orthorhombic Sc₅Ga₂Sn (No. 69), Pb substituting for Sn, 1 of 4 replaced; r2SCAN+rVV10; DOS within ~0.4 eV of EF 0.926 states/eV per atom
tetragonal CaAuZn₃ (No. 107), (100) face, film thickness 8.1 Å; HSE03; calculated energy gap 0.00 eV
tetragonal WMnNi₂ (No. 139), (100) face, film thickness 7.1 Å; PET-OMat-S (machine-learned potential); surface energy γ 2.64 J/m²
tetragonal Hf₃Co₂Cu (No. 123), Pd substituting for Cu, 1 of 4 replaced; r2SCAN (remark: doubtful: the cells may be in different spin or electronic states, so their differences needn't come from the stated change); ΔE_sub -3.44 eV
trigonal Pt₂In₃ (No. 164), Sn substituting for In (11-fold site), 1 of 18 replaced; mBEEF; DOS within ~0.4 eV of EF 0.241 states/eV per atom
cubic ThPdPb (No. 216), Ir substituting for Pd, 1 of 8 replaced; SG4; calculated largest spacing between adjacent energy levels near the Fermi level 0.235 eV; calculated energy gap between occupied and unoccupied states 0.000 eV
BaAg₂GaGe, (100) slab, approximately 9 Å thick, indexed in the ordered unit cell, with Cu on the outermost Ag sites; AM05; E_vac − EF 2.32 eV
cubic Rb₂OsF₆ (No. 225), neutral Os-site vacancy, vs. pure elements, 36 atoms/cell; r2SCAN (remark: doubtful: the reference from which the result counts may be unsound); E_form 5.02 eV
monoclinic K₂CdPbO₄ (No. 10); DD-RSH-CAM (remark: doubtful); calculated largest spacing between adjacent energy levels near the Fermi level 3.497 eV
rhombohedral Mg₄Zn₃O₇ (No. 166), In substituting for Zn (site 1 of 2), dopant: In, 16.7%; PBEsol (remark: doubtful); total magnetization of the cell 0.153 Bohr magnetons; highest spin moment of any atom 0.043 Bohr magnetons
VMo (Pm-3m), (110) surface, 8.6 Å film; HSE06 (remark: doubtful: it includes the strain energy of another functional's geometry); surface energy γ 3.00 J/m²
orthorhombic MgHfPt₂SbAs (No. 43); LAK (remark: doubtful: it includes the strain energy of another functional's geometry); E_form -0.89 eV per atom
cubic Cs₂NaCrF₆ (No. 225), (110) face, film thickness 6.1 Å; r2SCAN; highest spin moment of any atom 2.509 Bohr magnetons
trigonal Rb₂MgCrH₆ (No. 164); r2SCAN; volume per atom 15.9 Å3/atom
Ba2Mg3Si4 (C2/m), Al substituting for Mg (site 2 of 3), 16.7% Al; MS0; DOS within ~0.4 eV of EF 0.273 states/eV per atom
rocksalt BaO (No. 225), Zr substituting for Ba, 1 of 16 replaced; mBJ (remark: doubtful: the moment doesn't fit the electron count, so bands are partly filled on this k-mesh); total magnetization of the cell 1.333 Bohr magnetons; highest spin moment of any atom 0.029 Bohr magnetons